First-principles data

DFT-PBEsol gives cubic Y2O3 in Ia-3 (remark: doubtful) a hole mass (harmonic mean over directions) of 4.469 m_e.